Q: What does r2SCAN give for TiMnFe2Ir2Al2 [Fmm2]?
A: The maximum spin magnetic moment on a single atom is 3.257 μ_B.

Task: estimate the r2SCAN result for NiGaSi2O6 [R3] (R3 order with 50% unlike pairs).
Answer: maximum spin magnetic moment on a single atom 1.634 μ_B and energy per atom referenced to the R3-ordered phase with 100% unlike pairs -133.2 meV per atom

Q: What does PBEsol give for CuBi2F8 [C2/m]?
A: The maximum spin magnetic moment on a single atom is 0.722 μ_B.

Task: estimate the PBEsol+SOC result for inverse Heusler Mn2CoAl [F-43m] (remark: doubtful).
Answer: maximum spin magnetic moment on a single atom 2.424 μ_B and largest single-atom μ_orb (magnitude) 0.035 μ_B